Computed values

ε-indium sulfide, (0001) facet, 8.9 Å thick by DFT-PBEsol => electron affinity χ 5.14 eV
ordered ZnSe0.5Te0.5 in R3m, No. 160, (11-20) facet, 4.2 Å thick by PW91 => electron affinity χ 3.34 eV
wurtzite ZnSe in P63mc, (11-20) surface, 6.0 Å film by DFT-r2SCAN => electron affinity χ 3.37 eV; vs experiment: ZnSe (F-43m): electron affinity = 4.09 eV (300 K)
ScAlN2 in P4/mmm, (110) surface, 8.7 Å film by DFT-HSE06 => electron affinity χ 1.85 eV
antimony telluride in R-3m, No. 166, two-dimensional (2D) nanosheet, 1L by DFT (LDA) => electron affinity χ 4.48 eV
As2CaGaLi in P3m1, No. 156, (11-20) facet, 8.3 Å thick by DFT-HSE06 => electron affinity χ 3.20 eV
AsIn3NP in P3m1, No. 156, (11-20) facet, 8.1 Å thick by DFT-PBE => electron affinity χ 4.49 eV
Ca2GeSiSr2 in Pmn2_1, No. 31, (1 0 0) facet, 7.4 Å thick by DFT-PBE => electron affinity χ 2.05 eV
dicesium trisulfide in Cmc2_1, No. 36, (1 0 0) facet, 7.6 Å thick by DFT-r2SCAN => electron affinity χ 2.22 eV
orthorhombic cesium lead bromide, (0 1 0) facet, 6.8 Å thick by DFT (LDA) => electron affinity χ 2.41 eV
sodium zinc antimonide, film, in (100) orientation,, approx. thickness 9 Å, Mg instead of the outermost Zn by DFT (LDA) => electron affinity χ 3.40 eV
Al2NP in P3m1, No. 156, (11-20) facet, 6.9 Å thick by DFT-PBEsol => electron affinity χ 3.82 eV